r²SCAN shifted to the HSE06 gap gives huntite-type terbium aluminium borate a n(E ⊥ c) at 589 nm of 1.75 and a n (E ∥ c, λ = 589 nm) of 1.69. r²SCAN predicts that rhombohedral Ga4Pd2CoY in No. 166 has a maximum integrated spin magnetization within an atomic sphere of 1.50 μ_B. r²SCAN predicts that trigonal ZrUPbO6 in No. 163 has a formation energy of -2.95 eV per atom. r²SCAN+U shifted to the HSE06 gap predicts that orthorhombic Fe5CaO7 in No. 63 has an a-axis refractive index at 589 nm of 2.25, an index of refraction along b at a wavelength of 589 nm of 2.21 and a n (E ∥ c, λ = 589 nm) of 2.06. r²SCAN predicts that rhombohedral Y3Ca in No. 166 has a Drude plasma energy ħΩ_p of 1.76 eV, a Fermi-surface rms average of v_F of 1.80 ×10⁵ m/s, a product of electrical resistivity ρ and carrier mean free path λ of 32.3 ×10⁻¹⁶ Ω m², a minimum unscreened plasma frequency of 1.69 eV, a maximum plasma energy ħω_p of 1.80 eV and a product of resistivity and electron mean free path along the most favourable axis of 31.7 ×10⁻¹⁶ Ω m². r²SCAN+rVV10 gives monoclinic UAg2Cs2Te4 in No. 12 an effective DOS N_v (T = 300 K) of 2.1e+19 cm^-3, an E(VB) − E(VB−1) in the spin channel of the valence-band maximum of 0.33 eV and a ΔE to VB top of opposite spin of 0.18 eV. r²SCAN with spin–orbit coupling predicts that orthorhombic La3ONTe2 in No. 62 has a valence-band spin splitting of 0.00 meV, a spin-splitting coefficient α_VB of 0.00 eV Å, a SOC-induced conduction-band spin splitting of 0.00 meV and a CB spin-splitting coefficient α of 0.00 eV Å. Experimentally, RuSe2 (Pa-3) has a cohesive energy of 4.59 eV per atom (heats of formation). Experimentally, RuSe2 (pyrite, Pa-3) has a density of 8.25 g/cm³. r²SCAN predicts that orthorhombic ruthenium diselenide (RuSe2) in No. 58 has a distance to the convex hull of 13 meV/atom, an energy of cohesion of 4.30 eV per atom and a crystal density of 7.80 g/cm³. r²SCAN predicts that tetragonal MnAgSeF2 in No. 123 has an electric field gradient V_zz at Ag of 7.60 ×10²¹ V/m², a η_Q(Ag) of 0.00, an electric field gradient V_zz at Mn of 5.05 ×10²¹ V/m², a η_Q(Mn) of 0.00, a Mn quadrupolar coupling constant C_Q (absolute value) of 40.3 MHz and a highest NQR transition frequency for Mn of 12.1 MHz. r²SCAN gives SrInIrO6 in P-31c an iridium site moment of 0.76 μ_B and an oxygen site moment of 0.12 μ_B. r²SCAN predicts that Ti5VGa2 in P-4m2 (remark: metallic, and in good metals electrons carry most of the heat) has a Pugh's ratio B/G of 1.84, a longitudinal speed of sound of 6.07 km/s, a speed of sound (transverse waves) of 3.41 km/s, an average sound velocity of 3.79 km/s, a θ_Debye of 449 K and a minimum phonon thermal conductivity of 1.1 W m⁻¹ K⁻¹. r²SCAN predicts that tetragonal Al3CuCe in No. 107 has an average volume per atom of 19.0 Å³ per atom. r²SCAN+rVV10 gives monoclinic ZrY2Rb2Se6 in No. 12 an electric field gradient V_zz at Zr of 0.58 ×10²¹ V/m², a η_Q(Zr) of 0.79, a Zr quadrupolar coupling constant C_Q (absolute value) of 2.48 MHz and a highest NQR transition frequency for Zr of 0.679 MHz. r²SCAN+rVV10 predicts that rhombohedral SnPu3Rb4Te8 in No. 166 has a 6d-projected local density of states at the Fermi level per eV per plutonium atom of 0.12, a 5f-projected local density of states at the Fermi level per eV per plutonium atom of 3.10, a 5s-projected local density of states at the Fermi level per eV per tin atom of 0.33, a 5p-projected local density of states at the Fermi level per eV per tin atom of 0.012, a 5s-projected local density of states at the Fermi level per eV per tellurium atom of 0.003 and a 5p-projected local density of states at the Fermi level per eV per tellurium atom of 0.18. r²SCAN gives orthorhombic Ir3Cr2B5 in No. 44 a 3d-projected local density of states at the Fermi level per eV per chromium atom of 0.68, a 5d-projected local density of states at the Fermi level per eV per iridium atom of 0.38 and a 2p-projected local density of states at the Fermi level per eV per boron atom of 0.085. r²SCAN+U predicts that monoclinic MnCu2Cl6 in No. 14 has a Cu–Cl nearest-neighbor distance of 2.29 Å and a Mn–Cl nearest-neighbor distance of 2.45 Å. r²SCAN+U+rVV10 gives MnHCl4 in C2/c a distance to the convex hull of 63 meV/atom and a crystal density of 2.28 g/cm³. r²SCAN gives orthorhombic Ni2Ca3 in No. 65 a nearest-neighbour spacing d(Ni–Ni) of 2.29 Å and a Ca–Ni nearest-neighbor distance of 2.89 Å. r²SCAN+rVV10 predicts that rhombohedral TaRb3Po3Se in No. 160 has an effective mass of conduction electrons within the a–b plane of 0.90 m_0 and a m_e*[001] of 2.1 m_0. HSE predicts that orthorhombic FeWSi in No. 62 has a theoretical bandgap energy of 0.00 eV. r²SCAN+rVV10 predicts that tetragonal ZnAg2GeTe4 in No. 82 has a band gap pressure coefficient of 47.6 meV/GPa, a theoretical V(dE_g/dV) of -2.33 eV, a theoretical slope of the minimum direct gap vs. ln(V/V_0) of -2.33 eV and a bulk modulus of 48.9 GPa. r²SCAN gives trigonal NaLa(SO4)2·H2O in No. 152 an electric field gradient V_zz at S of 0.23 ×10²¹ V/m², a η_Q(S) of 0.83, a S quadrupolar coupling constant C_Q (absolute value) of 0.382 MHz and a highest NQR transition frequency for S of 0.212 MHz. r²SCAN gives Hf4MnPd3 in P4/mmm a theoretical energy gap including spin-orbit interaction of 0.00 eV. r²SCAN predicts that trigonal AuCoSb2 in No. 164 has an average volume per atom of 19.9 Å³ per atom.